ZnTe
functional: HSE06 with spin-orbit coupling where it matters, at 300 K
HSE06 hole DOS mass: 0.72 m_e